| Crystal | Symmetry | Case | Theory | Result |
|---|---|---|---|---|
| Cd₂Zn₂SSe₃ | R3m | - | MACE-MPA-0 (machine-learned potential) | lowest optical phonon frequency at Γ (imaginary shown as negative) 27.57 cm^-1 |
| AgLi2LaP2 | P-3m1 | +1.5% uniaxial strain along [0001] | r2SCAN+SOC | volume per atom 18.4 Å³/atom |